DFT results

Crystal  System  Method  Remark  Bond dissociation energy (BDE) at 0 K [eV]
WHCl2 → WCl2 + H (gas phase)  -  CCSD(T)//ωB97X-D3(BJ)  not checked against measurements; a ground state's spin is unsure  2.95
gas-phase dissociation WOCl4(NCMe) → WOCl3(NCMe) + Cl  NCMe: acetonitrile  PBE0-D3(BJ)//ωB97X-D3(BJ)  not checked against measurements  2.52
C2H5F → C2H5 + F (gas phase)  parent molecule: fluoroethane  r2SCAN-D4//ωB97X-D3(BJ)  not checked against measurements  4.63
gas-phase dissociation BMe3(NH3) → BMe3 + NH3  -  B2GP-PLYP-D3(BJ)//ωB97X-D3(BJ)  not checked against measurements  0.50
the gas-phase dissociation TaCl(NH2) → TaCl + NH2  -  r2SCAN-D4//ωB97X-D3(BJ)  not checked against measurements; a ground state's spin is unsure  4.79
gas-phase dissociation PhEt → CH2Ph + CH3  parent molecule: ethylbenzene  B2GP-PLYP-D3(BJ)//ωB97X-D3(BJ)  not checked against measurements; spin-contaminated  3.36
gas-phase dissociation HiPr-fmd → (CH3)2CHNHCHNC(CH3)2 + H  parent molecule: N,N'-diisopropylformamidine  ωB97M-V//ωB97X-D3(BJ)  not checked against measurements  3.59
the gas-phase dissociation Nb(NtBu)Br2 → Nb(NtBu)Br + Br  -  B2GP-PLYP-D3(BJ)//ωB97X-D3(BJ)  not checked against measurements  4.44
FeF(CO)4 → Fe(CO)4 + F (gas phase)  -  PBE0-D3(BJ)//ωB97X-D3(BJ)  not checked against measurements; a ground state's spin is unsure  3.65
gas-phase dissociation Ir(C5Me5)(C2H4) → Ir(C2H4) + C5Me5  -  PBE0-D3(BJ)//ωB97X-D3(BJ)  not checked against measurements  4.04
gas-phase dissociation In(allyl)2 → In(allyl) + allyl  -  B2GP-PLYP-D3(BJ)//ωB97X-D3(BJ)  not checked against measurements; a structure keeps a stray imaginary mode  0.27
gas-phase dissociation SnCl2(SMe2) → SnCl2 + Me2S  -  B2GP-PLYP-D3(BJ)//ωB97X-D3(BJ)  not checked against measurements  0.92
the gas-phase dissociation CFClBr → CClBr + F  -  PBE0-D3(BJ)//ωB97X-D3(BJ)  not checked against measurements  4.36
gas-phase fragmentation of Rh(C2H4) into atomic rhodium and C2H4  -  PBE0-D3(BJ)//ωB97X-D3(BJ)  not checked against measurements; a ground state's spin is unsure; an atom's spin-orbit lowering may be too small  1.79
SiHCl3 → SiCl3 + H (gas phase)  -  B2GP-PLYP-D3(BJ)//ωB97X-D3(BJ)  not checked against measurements  3.80
HCS → CS + H (gas phase)  -  r2SCAN-D4//ωB97X-D3(BJ)  not checked against measurements  2.41